First-principles data

[r2SCAN meta-GGA] alpha-quartz silica [P3221], complex formed by nitrogen replacing oxygen and aluminum replacing silicon (remark: the host may rearrange around Al_Si–N_O(+2)): transition level above valence band (+2/+1) = -0.28 eV
[HSE06 hybrid DFT] CsNaTiO3 [Cmcm], fluorine replacing oxygen, Wyckoff position 8e at (0.29, 0, 0): transition level above valence band (+1/0) = 4.44 eV, transition level below conduction band (+1/0) = 0.72 eV
[HSE06 hybrid DFT] HfZrO4 [P21], P on O's site, site 2a at 0.43 0.14 0.37 (remark: further charges may be stable): transition level above valence band (+3/+1) = 2.88 eV, transition level below conduction band (+3/+1) = 2.86 eV, transition level above valence band (+1/-1) = 3.32 eV, transition level below conduction band (+1/-1) = 2.41 eV
[HSE06 hybrid DFT] calcium magnesium pyrophosphate [P-1], lithium replacing calcium (remark: further charges may be stable): transition level above valence band (0/-1) = 0.78 eV, transition level below conduction band (0/-1) = 6.44 eV